Simulation summary

* GaAlP2 in R3m: PBEsol lattice constant a 3.857 Å, lattice constant c 37.78 Å, density 3.247 g/cm³, mean distance to the nearest neighbour 2.360 Å, shortest distance from Ga to its first shell of neighbours 2.353 Å, longest distance from Ga to its first shell of neighbours 2.361 Å
* Sb2PCl in P3m1: PW91 calculated band gap 0.00 eV